At the PBEsol+SOC level, W2FeB2 [P4/mbm] (+1.5% strain applied along the [001] axis) shows a net magnetization of 0.3 μB/atom.